First-principles data

compound; system; method; remark; result
Si occupying one C site near the interface between (0001)-oriented 4H-SiC and its Al2O3 overlayer; 0.5 Å into the 4H-SiC from interface 2, the C face, (000-1), of 4H-SiC against Al2O3, at a site bonded to 1 O + 3 Si; TASK; "one site in one model; involves a charge that breaks a bond of the interface's own; the same calculation in HSE06 missed its lab check"; E_t − E_v (0/-2), 4H-SiC 0.99 eV
(La, V)-codoped t-HfO2 (P42/nmc) with dopants on 9.38% and 9.38% of cation sites, respectively; stress-free, one quasi-random Hf26La3V3O64 cell; PBEsol; "the same calculation in r2SCAN+rVV10 missed its lab check; the tetragonal cell is distorted, and is tetragonal only on average"; "average clamped static dielectric constant 36.7; lowest principal static κ at fixed strain 25.1; intermediate principal static dielectric constant (strain-clamped) 39.2; maximum principal value of the clamped static dielectric tensor (constant strain) 45.7"
hydroxylated α-Al2O3(0001), with 5.1 terminal OH and 5.1 bridging OH per nm²; recoil ejection of Al(OH) from the surface, kick along the outward normal to the group Al(OH) as a whole, which has 3 Al-O bonds to the surface and whose Al lies 2.31 Å below the highest atom, 1.37 nm² cell at 0 K, one trajectory after a recoil of 14.98 eV; r²SCAN molecular dynamics; -; "PE gain (t = 6.62 fs) 1.82 eV; PE gain (t = 13.56 fs) 5.00 eV; PE gain (t = 23.37 fs) 8.89 eV; PE gain (t = 35.37 fs) 11.44 eV; PE gain (t = 54.87 fs) 12.51 eV; PE gain (t = 80.32 fs) 12.73 eV"
bare non-crystalline InGaZnO4; one impact of a neutral 5 eV Cl atom, incident along the normal, aimed at a point 0.1 Å from the highest In atom, on a line that passes 1.69 Å from O at the top and 0.10 Å from In 1.2 Å below the top, slab at 0 K, depths below the host's highest atom, negative above it; r²SCAN molecular dynamics; "one trajectory, not a mean; a learned potential made the glass"; "distance of the incident particle from the nearest target atom 1.3 fs into the simulation 3.39 Å; distance of the incident particle from the nearest target atom 13.1 fs into the simulation 2.84 Å; distance of the incident particle from the nearest target atom 24.6 fs into the simulation 2.35 Å; distance of the incident particle from the nearest target atom 36.4 fs into the simulation 2.04 Å; distance of the incident particle from the nearest target atom 47.5 fs into the simulation 1.88 Å; distance of the incident particle from the nearest target atom 64.3 fs into the simulation 2.44 Å"
a free-standing (001) film of 6 cation layers cut from polar orthorhombic (Pca21) HfO2; polar axis c, with 1 H2O taken up on each face per 26 Å² cell, faces named by its polarization as cut; r²SCAN+rVV10; "not checked against measurements; the film left that phase as it relaxed, and what it became depends on the search; sensitive to the arrangement of H"; vacuum level difference between the polar faces (positive minus negative) -0.47 eV
β-Si3N4(0001) (OH: 6.0 nm⁻², NH: 6.0 nm⁻²); etch step (*N)2(*NH)Si(OH) + HF(g) + H2O(g) → (*N)(*NH)SiF(OH) + *NH + H2O(g) (HF breaking the Si-N back bond (to *N), with H2O as the proton's relay), 1.50 nm² cell; rev-vdW-DF2//r²SCAN+rVV10; "r2SCAN+rVV10 missed its lab check on barriers; a higher saddle may lie on the way; the saddle covers only a later part of the step; the saddle covers only part of the step; the surface is metastable, as it has a lower form"; ΔE‡_rev (adsorbed products → TS) 0.49 eV
reaction Pt(CH2CHCH2)2* → Pt(CH2CHCH2)(CH2CHCH)* + H* on Si-terminated PtSi(011) (axes b < a < c) precovered with 3.8 CH2CHCH2 per nm²; 1.58 nm² cell; r²SCAN+rVV10//rev-vdW-DF2; "the same calculation in rev-vdW-DF2 missed its lab check on clean surfaces' barriers; the layer rearranges into a higher form than its reference, and a lower one may exist"; "energy barrier for the surface reaction from the adsorbed initial state 1.85 eV; transition-state destabilization relative to the clean surface, both energies referenced to the gas (positive = less stable) 2.68 eV"
GaP (F-43m) with Sn on 3.12% of the Ga sites (7.7×10²⁰ cm⁻³); periodic array of neutral dopants, at the undoped r2SCAN lattice; r2SCAN; the same calculation in HSE06 missed its lab check; spin-orbit-induced relative change in m*_opt of the undoped host at equivalent rigid-band electron doping 0.0 %